Computed values

We ran r2SCAN+rVV10 on monoclinic NaAgPuCl5 (C2/c) and found that its separation of the two highest valence bands in the VBM spin channel is 0.00 eV and its energy distance to the opposite-spin VBM is 1.49 eV.
When rhombohedral Zr3Pd2Al7 (R-3m) is calculated with r²SCAN, the average QTAIM atomic volume of Zr is 16.9 Å³, the average QTAIM atomic volume of Pd is 25.6 Å³ and the average QTAIM atomic volume of Al is 14.4 Å³.
We ran HSE on triclinic Mn3Cr3Nb2O16 (P1) and found that its calculated E_gap is 1.87 eV.
When tetragonal Ba2MgZn4Al3 (P-4m2) is calculated with r²SCAN, the saturation magnetic polarisation J_s is 0.024 T and the spin polarization P at the Fermi energy is 5 %.